HSE03 predicts that GaMnNiRh [F-43m] has a calculated E$_{g}$ of 0.00 eV. LAK gives Cr$_{2}$C (dichromium carbide) [I4/mcm] a mean density of states in a window of roughly ±0.4 eV centred on E$_{F}$ of 0.778 states/eV per atom. r2SCAN gives the (0 0 1) surface plane of Ge$_{4}$Ni$_{3}$Pd$_{4}$Ti [P-42m] (6.4 Å thick film) a mean density of states in a window of roughly ±0.2 eV centred on E$_{F}$ of 0.692 states/eV per atom, a degree of spin polarisation around E$_{F}$ of 6.70 % and a largest on-site spin moment of 0.241 Bohr magnetons. PBEsol gives a neutral S vacancy (site 4 of 5) in MgZn5S5Se [R3m] (36-atom cell, from the pure elements) (remark: doubtful: it relaxed to a cell whose proportions differ from the given one's by over 8%) an E$_{form}$ of 3.66 eV. PBEsol+D3(BJ) predicts that Al$_{2}$AsGa$_{4}$PSb$_{4}$ [P1] (remark: doubtful: it includes the strain energy of another functional's geometry) has an excess enthalpy over a mechanical mixture of R3 Ga$_{4}$Al$_{2}$PAs$_{5}$ and R3 Ga$_{4}$Al$_{2}$PSb$_{5}$ of 0.398 meV per atom. HSEsol gives NiPdSi [P-62m] (remark: doubtful: the cell and its end members may not have kept one structure) an excess enthalpy over a mechanical mixture of P-62m Pd$_{2}$Si and P-62m Ni$_{2}$Si of 115.5 meV per atom. PBEsol predicts that an Au$_\text{Ag}$ center in AgCu$_{2}$PS$_{4}$ [Pmn2$_{1}$] (1 out of 4) has a calculated widest band gap in the vicinity of the Fermi level of 0.933 eV and a calculated energy of the lowest unoccupied state relative to the highest occupied state of 0.933 eV. HSE06 predicts that the (010) surface of CuBSe2 [Pna21] (11.0 Å film) has a ⟨d$_{NN}$⟩ of 2.105 angstrom, a z$_{max}$ − z$_{min}$ of the slab's atomic positions of 10.23 angstrom and a shortest nearest-neighbor distance of 1.912 angstrom. r2SCAN gives a Cd$_\text{In}$ center (site 1 of 2) in AlAs$_{6}$Ga$_{2}$In$_{3}$ [C2] (with 16.7% cadmium) an a of 13.26 angstrom, a b-axis lattice constant of 5.855 angstrom, a c-axis lattice parameter of 8.321 angstrom, a doped-site bond distance d$_{avg}$, averaged over the 4 nearest neighbours of 2.611 angstrom and a volume change per atom of -0.298 %. r2SCAN predicts that the (1 0 0) surface plane of CuFSSr [P4/nmm] (5.8 Å thick film) has an E$_{vac}$ − E$_{VBM}$ of 3.39 eV. HSE06 predicts that Sb substituting for Se in ZnIr2Se4 [I41/amd] (1 in 16) (remark: doubtful: it includes the strain energy of another functional's geometry) has an energy of substitution of 1.63 eV. r2SCAN predicts that the (1 1 0) surface plane of MoRh$_{2}$Ti$_{3}$ [P4/mmm] (4.4 Å thick film) (remark: doubtful) has a mean density of states in a window of roughly ±0.2 eV centred on E$_{F}$ of 1.095 states/eV per atom. r2SCAN predicts that Cu$_{3}$FeSe$_{4}$ [P-43m] (remark: doubtful) has a degree of spin polarisation around E$_{F}$ of 68.77 %. mBEEF gives MoNiTi$_{4}$ [P4/mmm] a mean density of states in a window of roughly ±0.2 eV centred on E$_{F}$ of 1.441 states/eV per atom. MS1 predicts that GeP (germanium phosphide) [R-3m] (remark: doubtful: it includes the strain energy of another functional's geometry) has an E$_{f}$ of 0.00 eV/atom. When GeP (C2/m) is measured, the formation enthalpy is -21 kJ/mol (298.15 K). r2SCAN gives the (10-10) surface plane of Ge$_{2}$In$_{3}$RuY$_{3}$ [P-62m] (18.8 Å thick film) a calculated E$_{g}$ of 0.00 eV. PBEsol gives the (1 0 0) surface plane of PdTi$_{2}$Zn [I4/mmm] (7.7 Å thick film) a mean density of states in a window of roughly ±0.2 eV centred on E$_{F}$ of 1.355 states/eV per atom. HSE06 predicts that the (1 1 0) surface plane of MgPd$_{2}$Y [P4/mmm] (4.8 Å thick film) has a work function Φ of 3.27 eV. r2SCAN predicts that a neutral Va$_\text{Ti}$ center (site 1 of 3) in C$_{4}$Ti$_{7}$V [R3m] (supercell size: 24 atoms) has a mean outward relaxation of the nearest neighbours around the defect of 0.062 angstrom and a largest host-atom relaxation distance of 0.097 angstrom. HSE06 gives Rb2Hg4ScAlTe8 [P222] an average volume per atom of 39.9 Å³ per atom. r2SCAN+D4 predicts that 3R-indium monoselenide has an average volume per atom of 29.8 Å³ per atom. RPA@r2SCAN gives N$_{3}$TaV$_{3}$ [C2/m] an excess enthalpy over a mechanical mixture of I4/mmm V$_{4}$N$_{3}$ and I4/mmm Ta$_{4}$N$_{3}$ of 9.284 meV per atom. r2SCAN predicts that a neutral Vac$_\text{Rh}$ center (10-fold site) in B$_{2}$GeLa$_{3}$Rh$_{9}$ [P-3m1] (supercell size: 30 atoms) has a mean density of states in a window of roughly ±0.4 eV centred on E$_{F}$ of 0.497 states/eV per atom. HSE06 gives ordered Mg$_{0.125}$Cd$_{0.625}$Hg$_{0.25}$Se [Cm] an E$_{f}$ of -0.73 eV/atom. PBEsol predicts that NPtScTi$_{2}$ [I4/mcm] has a K$_{0}$ of 190 GPa. PBEsol gives tetragonal TiCs2Br5I [I4mm, #107] a Debye temperature (elastic) of 117.6 K. MN15 predicts that ordered Mg$_{0.125}$Cd$_{0.875}$S$_{0.125}$Se$_{0.875}$ [P3m1] has a calculated widest band gap in the vicinity of the Fermi level of 2.792 eV and a calculated energy of the lowest unoccupied state relative to the highest occupied state of 2.792 eV. rVV10 gives a two-dimensional (2D) nanosheet of NiSe (nickel selenide) [R-3m] (number of layers: 1) a cleavage energy E$_{cl}$ of 0.56 J/m2. r2SCAN+D3(BJ) predicts that the (1 1 0) surface plane of AgAt (silver astatide) [F-43m] (11.7 Å thick film) (remark: doubtful: the cells may differ in a second way, such as a distortion that only some of them made, so their differences needn't come from the stated change) has a calculated E$_{g}$^dir of 1.211 eV. HISS gives ordered Zn$_{0.5}$Hg$_{0.5}$S$_{0.25}$Se$_{0.75}$ [Cm] an average volume per atom of 24.8 Å³ per atom. r2SCAN predicts that a Ni$_\text{Pt}$ center in BaPtTi [P4/nmm] (1 out of 8) has an energy of substitution of 2.03 eV. HISS gives the (1 0 0) surface plane of ordered Ca$_{3}$Ga$_{0.5}$Al$_{0.5}$ [I4/mmm] (5.2 Å thick film) a work function Φ of 2.87 eV.